Simulation summary

| Compound | Case | Method | Remark | Thermochemical onset at 0 K [eV] |
|---|---|---|---|---|
| the gas-phase dissociative ionization e⁻ + Zr(OEt) → Zr + OEt⁺ (rearranged) + 2 e⁻ | - | B2GP-PLYP-D3(BJ)//ωB97X-D3(BJ) | not checked against measurements; spin-contaminated; an atom's spin-orbit lowering may be too small | 11.12 |
| gas-phase dissociative ionization e⁻ + Ru(dmbd)(CO)2 → Ru(dmbd)(CO) + CO⁺ + 2 e⁻ | dmbd: 2,3-dimethylbutadiene | r2SCAN-D4//ωB97X-D3(BJ) | not checked against measurements | 16.00 |